Simulation summary

According to optB88-vdW//rev-vdW-DF2, the splitting of adsorbed PF3 into adsorbed PF2 and one fluorine adatom on the silicon-terminated (10-11) plane of hexagonal MoSi2 (remark: not checked against measurements; the surface itself rearranges) has a reaction energy relative to isolated adsorbed species, without coadsorbate interactions of -0.86 eV.